Calculated properties

Within r2SCAN, an In atom (bonded to 6 O; 3.90 Å from the defect) at an O vacancy (charge 0; the missing O was bonded to 1 In, 1 Ga and 2 Zn; nearest metals Ga at 1.7 Å, Zn at 2.0 Å, In at 2.4 Å, Zn at 2.5 Å and Ga at 3.2 Å) in amorphous mixed oxide of indium, gallium and zinc in the atomic proportions 3:2:1 (remark: such values missed their lab check, which had only other elements; a learned potential made the glass) is found to have a ¹¹⁵In nuclear quadrupole coupling constant (C_Q) of 290 MHz and an EFG asymmetry parameter η of 0.43.

An In atom (bonded to 5 O; 2.68 Å from the defect) at interstitial H (charge +1; as a hydroxyl; nearest metals In at 2.7 Å, In at 2.7 Å, In at 2.8 Å, In at 2.9 Å and In at 3.0 Å) in amorphous In-Ga oxide (In:Ga = 3:1) was studied in r2SCAN (remark: such values missed their lab check, which had only other elements; a learned potential made the glass; includes a lasting rearrangement of the glass), where its ¹¹⁵In nuclear quadrupole coupling constant (C_Q) equals 182 MHz and its EFG asymmetry parameter η equals 0.52.